Computed values

a shorted capacitor of wurtzite Al0.67Sc0.33N (0001) between Al(111) electrodes, 8 cation planes thick, ordered alloy with zigzag chains of the rarer cation, fcc Al strained to fit the film, abrupt single-domain model, polarized from bottom to top, with one N vacancy in the layer of cation plane 2 from the bottom, one per 55 Å², neutral cell, planes counted from the interface that the polarization points away from by r²SCAN+rVV10 (remark: not checked against measurements; an electrode reconstructed) => local cation–anion polar displacement normal to the interface at cation plane 7 0.51 Å, local cation–anion polar displacement normal to the interface at cation plane 8 0.56 Å
a shorted capacitor of wurtzite GaN (0001) between NiO2-ended LaNiO3(001) electrodes, 8 cation planes thick, cubic perovskite LaNiO3 strained to fit the film, single domain, planes counted from the interface that the polarization points away from by r²SCAN+rVV10 (remark: not checked against measurements; an electrode reconstructed; an interface reacted) => local cation–anion polar displacement normal to the interface at cation plane 7 0.64 Å, local cation–anion polar displacement normal to the interface at cation plane 8 0.65 Å
tetragonal PbZr0.5Ti0.5O3(001) film (space group P4mm) between two short-circuited LaO-terminated LaNiO3(001) electrodes, 17 cation planes thick, ending in (Zr,Ti)O2, ordered alloy, cubic perovskite LaNiO3 strained to fit the film, abrupt single-domain model, planes counted from the interface that the polarization points away from by r²SCAN+rVV10 (remark: not checked against measurements; the electrode is strained by up to 5.1%) => local cation–anion polar displacement normal to the interface at cation plane 7 0.29 Å, local cation–anion polar displacement normal to the interface at cation plane 8 0.38 Å, local cation–anion polar displacement normal to the interface at cation plane 9 0.28 Å, local cation–anion polar displacement normal to the interface at cation plane 10 0.38 Å, local cation–anion polar displacement normal to the interface at cation plane 11 0.29 Å, local cation–anion polar displacement normal to the interface at cation plane 12 0.38 Å